Calculated properties

formula	symmetry	method	result
Cu2AuSn	Pmmn	DFT (r2SCAN)	mass density 11.68 g/cm^3; energy relative to competing phases 73 meV per atom; cohesive energy (E_coh) 3.61 eV/atom; DOS(EF) 0.26 per eV per atom
VMnZn3N4	#3	DFT (r2SCAN)	mass density 5.77 g/cm^3; energy relative to competing phases 67 meV per atom; cohesive energy (E_coh) 3.96 eV/atom; DOS(EF) 0.12 per eV per atom
LaGeNbSe5	#1	r²SCAN+rVV10	mass density 5.64 g/cm^3; energy relative to competing phases 55 meV per atom; cohesive energy (E_coh) 4.73 eV/atom; DOS(EF) 0.23 per eV per atom
In3WN5	P63/mmc	DFT (r2SCAN)	mass density 7.17 g/cm^3; energy relative to competing phases 285 meV per atom; cohesive energy (E_coh) 4.28 eV/atom
Mo2BiO7	#11	r²SCAN+U+rVV10	mass density 6.26 g/cm^3; energy relative to competing phases 29 meV per atom; DOS(EF) 0.09 per eV per atom
ScNbO3	Pca21	r²SCAN+rVV10	mass density 5.43 g/cm^3; energy relative to competing phases 6 meV per atom; cohesive energy (E_coh) 7.20 eV/atom
MnCo2Zn3O6	#6	r²SCAN+U	mass density 5.33 g/cm^3; energy relative to competing phases 20 meV per atom
SnMnS2	#164	r²SCAN+rVV10	mass density 4.76 g/cm^3; energy relative to competing phases 158 meV per atom; cohesive energy (E_coh) 3.93 eV/atom; DOS(EF) 0.01 per eV per atom
In2HgGeAs4	#82	DFT (r2SCAN)	mass density 6.18 g/cm^3; energy relative to competing phases 46 meV per atom; cohesive energy (E_coh) 2.75 eV/atom; DOS(EF) 0.00 per eV per atom
TcO3	#62	DFT (r2SCAN)	mass density 4.83 g/cm^3; energy relative to competing phases 86 meV per atom; cohesive energy (E_coh) 5.06 eV/atom
MnZnO2	#122	DFT (r2SCAN)	mass density 5.13 g/cm^3; energy relative to competing phases 19 meV per atom; cohesive energy (E_coh) 4.35 eV/atom
Ba6Si	#11	DFT (r2SCAN)	mass density 3.69 g/cm^3; cohesive energy (E_coh) 2.61 eV/atom; DOS(EF) 0.60 per eV per atom
Co3AsP	Pnma	r²SCAN+rVV10	mass density 7.30 g/cm^3; energy relative to competing phases 186 meV per atom; cohesive energy (E_coh) 4.50 eV/atom; DOS(EF) 0.63 per eV per atom
Ga2NiLuS5	#7	r²SCAN+rVV10	mass density 4.83 g/cm^3; cohesive energy (E_coh) 4.55 eV/atom; DOS(EF) 0.089 per eV per atom
AlAg5S4	#113	r²SCAN+rVV10	mass density 5.70 g/cm^3; energy relative to competing phases 19 meV per atom; cohesive energy (E_coh) 3.60 eV/atom
TiCrF7	#20	r²SCAN+U+rVV10	mass density 3.73 g/cm^3
SrCrTiO6	P-1	DFT (r2SCAN)	mass density 4.01 g/cm^3; energy relative to competing phases 63 meV per atom; cohesive energy (E_coh) 5.75 eV/atom
TiGa2O2	#10	DFT (r2SCAN)	mass density 4.90 g/cm^3; energy relative to competing phases 71 meV per atom; cohesive energy (E_coh) 5.13 eV/atom; DOS(EF) 0.30 per eV per atom
Mo2O5	#15	r²SCAN+rVV10	mass density 5.65 g/cm^3; cohesive energy (E_coh) 5.86 eV/atom; DOS(EF) 0.337 per eV per atom
In3GdO6	#206	DFT (r2SCAN)	mass density 7.19 g/cm^3; energy relative to competing phases 58 meV per atom; cohesive energy (E_coh) 5.09 eV/atom
TaGa2Se5	#5	r²SCAN+rVV10	mass density 6.11 g/cm^3; energy relative to competing phases 60 meV per atom; cohesive energy (E_coh) 4.21 eV/atom
Hf2S5	#63	r²SCAN+rVV10	mass density 5.23 g/cm^3; energy relative to competing phases 65 meV per atom; cohesive energy (E_coh) 5.61 eV/atom
AgNaXeO2	#2	DFT (r2SCAN)	mass density 4.10 g/cm^3; energy relative to competing phases 52 meV per atom; cohesive energy (E_coh) 2.54 eV/atom
Cr9Cd3S16	#186	DFT (r2SCAN)	mass density 4.12 g/cm^3; cohesive energy (E_coh) 3.91 eV/atom; DOS(EF) 0.269 per eV per atom
GaCu3Te4	#121	r²SCAN+rVV10	mass density 6.24 g/cm^3; energy relative to competing phases 5 meV per atom; cohesive energy (E_coh) 3.37 eV/atom; DOS(EF) 0.61 per eV per atom
Mn3CoLiO8	#198	r²SCAN+U	mass density 4.56 g/cm^3; energy relative to competing phases 25 meV per atom
Zn4PF5	P2	r²SCAN+rVV10	mass density 4.87 g/cm^3; energy relative to competing phases 37 meV per atom; cohesive energy (E_coh) 3.46 eV/atom
Sc2Ba2Te5	#62	DFT (r2SCAN)	mass density 5.47 g/cm^3; energy relative to competing phases 86 meV per atom; cohesive energy (E_coh) 4.28 eV/atom
TaNb2C3	R3m	DFT (r2SCAN)	mass density 9.97 g/cm^3; energy relative to competing phases 9 meV per atom; cohesive energy (E_coh) 7.94 eV/atom; DOS(EF) 0.21 per eV per atom
TiRhInO5	#2	DFT (r2SCAN)	mass density 6.11 g/cm^3; cohesive energy (E_coh) 5.39 eV/atom
Rh2Mg3Sb4	#156	r²SCAN+rVV10	mass density 6.45 g/cm^3; energy relative to competing phases 80 meV per atom; cohesive energy (E_coh) 3.60 eV/atom; DOS(EF) 0.22 per eV per atom
SnCuO3	#2	r²SCAN+rVV10	mass density 6.67 g/cm^3; energy relative to competing phases 123 meV per atom; cohesive energy (E_coh) 4.60 eV/atom